Compound & Symmetry & Method & Free-carrier plasma energy without interband screening [eV] & Lowest unscreened intraband plasma energy over electric-field directions [eV] & First (lowest) plasmon energy [eV] & −ε_1/ε_2 at 633 nm & Opaque-surface solar absorptance α_sol [%] & Visible light transmission (VLT) through a 10 nm film [%] \\
\hline
LaAuIn6 & P4/mmm & r2SCAN & 4.15 & 3.17 & 11.18 & 0.21 & 33 & 15 \\
Ti2Nb6Ru & C2/m & r2SCAN & 4.32 & 4.02 & 10.74 & 0.16 & 32 & 16 \\